compound; system; method; remark; Arrhenius activation energy for reaction from the adsorbed state (400 °C) [eV]; log10 of the rate constant from the adsorbed state in s⁻¹ at 400 °C; log10 of the back-reaction rate constant in s⁻¹ at 400 °C; log10 of the reaction probability per impingement at T = 400 °C
surface-hydroxylated (-111)-oriented monoclinic HfO2 carrying 2.3 terminally bound and 2.3 bridged OH per nm²; "reaction [C6H6N]* + MoCl5 → Cl* + [C6H6N]MoCl4 at a full inhibitor layer of aniline (bound by aniline + OH* → C6H6N* + H2O; 4.6 per nm²), cell footprint 1.31 nm², gas pressure set to 10 Pa"; transition-state theory on HSE06-D3(BJ)//r²SCAN+rVV10; "not checked against measurements; a higher saddle may lie on the way; an unconfirmed saddle; with estimated vibrations"; 2.62; -7.6; -13.9; -20.3